{"compound": "rhombohedral Ba₂PdAu₆Si", "space_group": "#166", "method": "PBEsol", "DOS near EF (about ±0.2 eV) [states/eV per atom]": 0.417, "isotropic shear modulus μ (Hill approximation) [GPa]": 21.37, "Hill-averaged Young's modulus [GPa]": 59.11, "stiffness matrix element C11 [GPa]": 120.4, "stiffness matrix element C12 [GPa]": 66.32, "stiffness matrix element C13 [GPa]": 70.48}